Q: What does r2SCAN give for an H on metal at interstitial H (charge -1) in amorphous InGaZnO_x (In/Ga/Zn molar ratio 3/1/2) (remark: such values missed their lab check, which had only other elements; a learned potential made the glass; some sites aren't minima in HSE06; some sites include a lasting rearrangement of the glass; most sites probably have a lower form)?
A: The size of the quadrupole coupling C_Q of ²H (mean over the 8 sites where it's bonded to 1 In and 1 Zn) is 0.051 MHz.

Task: estimate the PBEsol result for interstitial H at the Σ5 (210)[001] STGB in CaF2-type NiSi2 (one solute atom per 1.30 nm²) (remark: not checked against measurements; the cut leaves faces that lie above the crystal's plain ones).
Answer: solute-induced change in the work of separation per solute atom in the Rice-Wang model, solute staying where cleavage leaves it (negative = embrittling) -0.37 eV

Task: estimate the RPBE//rev-vdW-DF2 result for the reaction iPr-amd* → CH3CH(CH3)NC(CH3)NC(CH3)CH3* + H* on Al/Ni-terminated NiAl(110) (iPr-amd: N,N'-diisopropylacetamidinate).
Answer: activation energy (Ea) relative to the adsorbed reactant state 1.72 eV

Task: estimate the RPBE//rev-vdW-DF2 result for cyclo[C(CH2CH3)(SiCl2)CHCHCHCH](ad) → C2H5C5H4(ad) + SiCl2(ad) on NiSi(111) (Ni/Si termination) (remark: a lower path, on which other bonds change too, may exist; a much lower path may exist).
Answer: activation energy (Ea) relative to the adsorbed reactant state 1.62 eV

Task: estimate the r2SCAN+rVV10 result for the reaction O-H* + Mo(PhEt)2 → O-Mo(PhEt)(PhEt·H)* (Mo(PhEt)2 = bis(ethylbenzene)molybdenum) at a full inhibitor layer of ethanol (bound by EtOH + OH* → C2H5O* + H2O; 5.4 per nm²), less one molecule per cell, on OH-terminated amorphous Al2O3 (7.2 OH nm⁻²) (1.11 nm² cell) (remark: not checked against measurements; a spectator ligand has slipped on or left its metal; an unconfirmed saddle; one patch of a glass that a learned potential made; the slab has a lower form).
Answer: TS energy relative to separated reactants 1.66 eV and change in transition-state energy on inhibition, inhibited minus uninhibited, most favourable site on each surface 1.39 eV

Task: estimate the r2SCAN + a Boltzmann size-effect model result for the Ti-Ni-Cu compound TiNi2Cu (Pmmn, No. 59) ((100) top surface, current in that plane and perpendicular to [001], single crystal with fully diffuse surfaces, with the a axis shorter than b) (remark: not checked against measurements; its bulk resistivity comes from a calculation that missed its lab check).
Answer: electrical resistivity as a 5 nm thin film at 295 K 28.5 micro-ohm cm, electrical resistivity as a 10 nm thin film at 295 K 20.3 micro-ohm cm and electrical resistivity as a 20 nm thin film at 295 K 16.1 micro-ohm cm

Task: estimate the LAK on r2SCAN geometries result for an O atom (bonded to 3 Ga at 1.84 to 1.92 Å) in amorphous InGaZnO4 of low density (4.75 g/cm³) (defect-free, quenched sample 7) (remark: such values missed their lab check; a learned potential made the glass).
Answer: NQCC C_Q for ¹⁷O 5.22 MHz

Q: What does HSE06 on r2SCAN+rVV10 geometries give for Bi-substituted m-phase ZrO2 (P21/c) with a Bi cation fraction of 6.25% and a compensating O-vacancy fraction of 1.56% (stress-free, one quasi-random Zr30Bi2O63 cell) (remark: not checked against measurements)?
A: The theoretical band gap Eg (counting any defect levels) is 3.54 eV.

Task: estimate the B2GP-PLYP-D3(BJ)//ωB97X-D3(BJ) result for the gas-phase dissociative ionization e⁻ + W(iPr)F5 → W(iPr)F4 + F⁺ + 2 e⁻ (remark: not checked against measurements).
Answer: thermodynamic energy threshold E_thr at 0 K 21.67 eV

Task: estimate the ωB97M-V/SMD//B3LYP-D4 with no outer waters result for the aqueous conversion of [Cr(C2H4O7P2)(H2O)4]⁻ (octahedral, quartet, ligand bound by 2 phosphoryl O, protonated at alcohol O) to [Cr(C2H4O7P2)(H2O)3]⁻ (octahedral, quartet, ligand bound by 1 alcohol O and 2 phosphoryl O, protonated at phosphoryl O) (balanced by liquid water; ligand, in any protonation state: 1-hydroxyethane-1,1-diphosphonate) (remark: not checked against measurements).
Answer: ΔG° at 25 °C -1.1 kJ mol⁻¹

Q: What does scalar-relativistic r2SCAN give for an isolated pair of neutral Mg and Ir atoms (lowest electronic state found)?
A: The highest occupied molecular orbital (HOMO) energy at r = 2 Å is -3.98 eV and the highest occupied molecular orbital (HOMO) energy at r = 2.2 Å is -4.23 eV.

Q: What does ωB97X-D3(BJ) give for gaseous SnMe3(CH2tBu) (name: trimethyl(neopentyl)tin)?
A: The E_ZPE is 7.050 eV.

Q: What does PW6B95-D3(BJ)//ωB97X-D3(BJ) give for the gas-phase abstraction pathway from RuOF4 + H to RuOF3 + HF (remark: the same calculation in ωB97M-V missed its lab check on transition metals' reaction enthalpies)?
A: The 298 K reaction enthalpy is -283.2 kJ mol⁻¹.

Q: What does rev-vdW-DF2//r2SCAN+rVV10 give for the reaction [C4H9S]* + Zr(NMe2)4 → NMe2* + [C4H9S]Zr(NMe2)3 (Zr(NMe2)4 = tetrakis(dimethylamido)zirconium) at a full inhibitor layer of butanethiol (bound by BuSH → C4H9S* + ½ H2; 5.6 per nm²), less one molecule per cell, on bare TiN(100) (1.78 nm² cell) (remark: not checked against measurements; a higher saddle may lie on the way; from a constrained structure, not a true saddle; its electronic state is in doubt; the reference layer relaxed to a lower form)?
A: The activation barrier from the adsorbed state is 3.53 eV.

Q: What does TASK on r2SCAN geometries give for ZnO (P63mc) with Ga on 2.08% of the Zn sites (8.8×10²⁰ cm⁻³) (periodic array of neutral dopants, at the undoped r2SCAN lattice, no spin-orbit coupling) (remark: not checked against measurements)?
A: The Fermi level relative to the conduction band minimum of the undoped host at the same electron concentration with a jellium background is 0.987 eV.

Q: What does binary-encounter-Bethe (BEB) theory on Hartree-Fock orbitals with an ωB97M-V threshold give for gaseous SiH2BrI (name: bromoiodosilane) (remark: not checked against measurements)?
A: The peak electron-impact total ionization cross section (TICS) is 13.0 Å² and the energy of the electron-impact ionisation cross-section maximum is 58 eV.

Task: estimate the detailed balance with unit sticking on optB88-vdW//rev-vdW-DF2 result for adsorbed Al(C2H5)2F on Al-terminated RuAl(100) (remark: the same calculation in rev-vdW-DF2 missed its lab check on binding energies).
Answer: desorption rate constant at 200 °C, log10(k/s⁻¹) -3.1, desorption rate constant at 300 °C, log10(k/s⁻¹) 0.7 and desorption rate constant at 400 °C, log10(k/s⁻¹) 3.4

Q: What does vdW-DF2 give for CF4 on a (2×2)-O overlayer at fcc hollows on Ir(111), θ_O = 1/4 ML (coverage 0.98 per nm², intact) (remark: not checked against measurements)?
A: The adsorbate binding energy Eb (more negative = stronger binding) is -0.21 eV.

Task: estimate the r2SCAN molecular dynamics result for a recoiling N atom in AlN (P63mc) (wurtzite structure, bonded to 4 Al, 192-atom cell at 0 K, kicked about 3° off [000-1], 3° from pointing at a bonded neighbour, on a line that passes 0.1 Å from the Al atom 1.9 Å ahead) (remark: not checked against measurements).
Answer: Ed (any lasting lattice damage) 112.0 eV and Ed (Frenkel defect, not necessarily of the primary knock-on atom) 112.0 eV

Q: What does optB88-vdW//rev-vdW-DF2 give for Br* + Si3H8* → HBr* + SiH3SiH2SiH2* on Si-terminated C54-structured TiSi2(111) (remark: the same calculation in rev-vdW-DF2 missed its lab check)?
A: The reaction barrier referenced to the separately adsorbed reactants is 1.16 eV.

Q: What does r2SCAN on r2SCAN+rVV10 geometries give for one HF molecule in a-C:H with a hydrogen content of 36 at.% (simulation cell C96H54) (remark: not checked against measurements; the glass is a bond-switching model)?
A: The median Ea for permeation (highest transition state on the easiest route through the glass vs. the free gas, n = 5 cells) is 0.80 eV and the 5-cell median of the bottleneck energy on the easiest diffusion path through the glass, relative to the most stable site is 1.15 eV.

Task: estimate the PBE0-D3(BJ)//ωB97X-D3(BJ) result for the gas-phase dissociative ionization e⁻ + RuCpH(CO)2 → RuH(CO)2⁺ + Cp + 2 e⁻ (remark: not checked against measurements).
Answer: thermodynamic energy threshold E_thr at 0 K 11.92 eV

Q: What does r2SCAN-D4/SMD//B3LYP-D4 give for aqueous Si–O hydrolysis (cluster: Si(OSiH3)2F-OSiH3, model for: SiO2, reagent: H2O, assisting species: NH3) (3 further explicit waters, etchant at 1 mol/L, associative path) (remark: this method missed its lab check; the change with temperature is unreliable)?
A: The log10 of the per-bond transition state theory rate in s⁻¹ at 80 °C in 1 M etchant is 3.0.

Q: What does rev-vdW-DF2//r2SCAN+rVV10 give for the reaction SiMe2(tBu)(NMe2) → C8H20NSi* + H* (by C-H scission; SiMe2(tBu)(NMe2) = (tert-butyl)(dimethylamino)dimethylsilane) on bare Ru(0001) (1.01 nm² cell) (remark: not checked against measurements)?
A: The energy of the adsorbed products relative to the separated reactants, with surface annealing is -1.76 eV.

Q: What does scalar-relativistic r2SCAN give for an isolated pair of neutral Zn and Tl atoms (lowest electronic state found, positive if the Tl end is positive)?
A: The net electric dipole at a pair distance of 2.4 Å is 0.16 D and the net electric dipole at a pair distance of 2.6 Å is 0.18 D.

Q: What does HSE06 give for an O vacancy in a stack of monoclinic ZrO2(010) between TiN(001) electrodes with 5.5 more O per nm² (4.4 Å from the electrode's outer plane at interface 1, in the monoclinic ZrO2, at a site bonded to 4 Zr, 9.2×10¹³ per cm²) (remark: one site in one model; only metastable here)?
A: The number of electrons donated to the metal gate by the defect, Bader partitioning is 0.03 and the shortest cross-vacancy Zr-Zr distance is 3.43 Å.

Q: What does HSE06 give for Er on Ta's site in B-Ta2O5 (C2/c)?
A: The nearest-neighbour distance dNN of Er (neighbour: O), charge 0 is 2.08 Å, the Er displacement from the ideal lattice site, charge state 0 is 0.34 Å, the nearest-neighbour distance dNN of Er (neighbour: O), charge -2 is 2.09 Å and the Er displacement from the ideal lattice site, charge state -2 is 0.09 Å.

Task: estimate the B2GP-PLYP-D3(BJ)//ωB97X-D3(BJ) result for the gas-phase ion-pair formation e⁻ + SnMe3Et → SnMe3⁻ + C2H5⁺ + e⁻ (remark: not checked against measurements).
Answer: thermodynamic energy threshold E_thr at 0 K 9.28 eV

Q: What does HSE06 on r2SCAN+rVV10 geometries give for layered hexagonal GaN alloyed with Sc (37.5% of the cation sublattice), flat layers imposed (stress-free, one quasi-random Ga30Sc18N48 cell) (remark: this method missed its lab check)?
A: The theoretical band gap Eg (counting any defect levels) is 2.83 eV.

Q: What does r2SCAN-D4//ωB97X-D3(BJ) give for the gas-phase dissociation GaH3(NHMe2) → GaH2(NHMe2) + H (remark: not checked against measurements)?
A: The bond dissociation energy at 0 K is 3.45 eV.

Task: estimate the r2SCAN + Boltzmann transport with a constant mean free path result for the barium germanide Ba3Ge5 (Cmcm, No. 63) (r2SCAN structure, axes b < a < c) (remark: this method missed its lab check; a component's sign depends on the scattering that is assumed; the bands' parts of the mean Hall coefficient nearly cancel, so unequal scattering could change even its sign).
Answer: ordinary RH (B ∥ a, B → 0, 295 K) 4.05 ×10⁻¹⁰ m³/C, ordinary RH (B ∥ b, B → 0, 295 K) 4.78 ×10⁻¹⁰ m³/C, initial slope dρ_H/dB of the ordinary Hall resistivity at 295 K for B ∥ c (negative if electron-like) -2.11 ×10⁻¹⁰ m³/C and direction-averaged ordinary low-field Hall coefficient RH at 295 K (negative for electrons) 2.24 ×10⁻¹⁰ m³/C

Task: estimate the harmonic transition-state theory on r2SCAN+rVV10//rev-vdW-DF2 result for the reaction N2H4* → 2 NH2* on Mo(110) precovered with 1.1 PhEt per nm² (1.75 nm² cell, PhEt: ethylbenzene) (remark: the same calculation in rev-vdW-DF2 missed its lab check on clean surfaces' barriers; any barrier to entering the layer is left out).
Answer: log10 of the reactive sticking coefficient at 300 °C, neglecting site blocking by the layer 0.0